| formula | space group | case | functional | E_vac − E_F [eV] |
|---|---|---|---|---|
| Ag6MnF12 (silver manganese fluoride) | R-3 | (10-11) slab, terminated by F over Ag, F and Ag | r²SCAN | 6.2 |
| V5B6 (vanadium boride) | Cmmm | (131) slab, terminated by B over V2B2 | r²SCAN | 4.7 |
| L10 PdFe(100) slab | - | terminated by Fe over Pd | r²SCAN | 3.9 |
| Ta5B2P(101) slab | I4/mcm | terminated by B over Ta | r²SCAN | 4.3 |
| CaMgAu | Pnma | (001) surface, ending in Ca over Au | r²SCAN | 2.8 |
| Y3Ge7 | Cmmm | (010) surface, ending in 2 Ge over YGe | r²SCAN | 4.7 |
| La3Ni3Si7 (lanthanum nickel silicide) | Amm2 | (011) slab, terminated by Si over Ni, Si, La, Si and Si | r²SCAN | 4.1 |
| PtAlSi (platinum aluminum silicide) | F-43m | (111) slab, terminated by Si over Pt | r²SCAN | 5.3 |
| Nb2Te3 (niobium telluride) | C2/m | (100) slab, terminated by Te over 2 Te | r²SCAN+rVV10 | 4.7 |
| intermetallic FeIr4(101) slab | I4/m | terminated by half a layer of Fe over Ir | r²SCAN | 4.8 |
| Y2FeCoGe2C | Cm | (20-1) surface, ending in Ge over Fe | r²SCAN | 4.8 |
| BiCu2O4 (bismuth copper oxide) | I41/a | (110) slab, terminated by O over 2 Cu | r²SCAN | 5.7 |
| Heusler GaVRu2(111) slab | - | terminated by Ru over V | r²SCAN | 4.5 |
| Ru3Sc3As2P(10-10) slab | P-62m | terminated by Sc over As | r²SCAN | 3.8 |
| intermetallic TaFe2(0001) slab | P63/mmc | terminated by 3 Fe over Ta | r²SCAN | 4.6 |
| TaNb2Mn3 | P4/mmm | (100) surface, ending in TaNb2 over 3 Mn | r²SCAN | 4.4 |
| eta-Fe3Nb3N(111) slab | - | terminated by 3 Nb over FeN3 | r²SCAN | 3.8 |
| intermetallic Au2Be(103) slab | I4/mmm | terminated by Au over Be | r²SCAN | 5.2 |
| Ca4Ir8As7 | P21/m | (10-1) surface, ending in half a plane of As over As, Ir, Ca, Ir, Ir, 2 As, Ir, Ir, Ca, Ir, As, 2 As and Ca | r²SCAN | 4.4 |
| Cu3Sr2O4Br2(001) slab | I4/mmm | terminated by half a layer of Br over Sr | r²SCAN | 5.4 |
| Ni4Al3Ge (nickel aluminum germanide) | R3 | (10-11) slab, terminated by NiGe over NiAl | r²SCAN | 4.6 |
| Ba5Bi3O (barium bismuth oxide) | I4/mcm | (001) slab, terminated by 1.5 Ba (out of 2 Ba) over BiO | r²SCAN+rVV10 | 2.3 |
| Cu2CdSnTe3Se | Cm | (010) surface, ending in Cu over 2 Te | r²SCAN+rVV10 | 5.3 |
| CrNiAs2 (chromium nickel arsenide) | Pnnm | (110) slab, terminated by As over 2 Ni | r²SCAN | 5.3 |
| intermetallic YZn3(100) slab | Pnma | terminated by Zn over YZn | r²SCAN | 3.7 |
| LaSn | Cmcm | (110) surface, ending in La over Sn | r²SCAN | 2.2 |
| YFeCoB2 (yttrium iron cobalt boride) | I-4m2 | (001) slab, terminated by B over FeCo | r²SCAN | 5.5 |
| Ni2Ce3B2N3(101) slab | I4/mmm | terminated by half a layer of N over Ce and Ni | r²SCAN | 3.0 |
| Zr4CN(011) slab | Imma | terminated by N over 4 Zr | r²SCAN | 4.5 |
| NiPtIrO6 (nickel platinum iridium oxide) | P-31c | (10-12) slab, terminated by half a layer of O over 2 O, half a layer of O and PtIr | r²SCAN | 6.7 |
| La5V3O7Se6 | Pmmn | (010) surface, ending in LaO (out of LaOSe) over O | r²SCAN | 3.9 |
| Zr5Sn3Se | P63/mcm | (0001) surface, ending in Zr (out of Zr2Se) over Zr3Sn3 | r²SCAN | 3.3 |